First-principles data

A Mg-on-B substitution in BN [F-43m, No. 216] (charge state +1, S = 1, approximately C_3v symmetry) was studied in PBEsol on HSE06 geometries (remark: probably depends on the cell's size), where its integrated spin density summed over all B sites equals 0.09 electrons, its integrated spin density summed over all Mg sites equals 0.04 electrons and its integrated spin density summed over all N sites equals 1.88 electrons.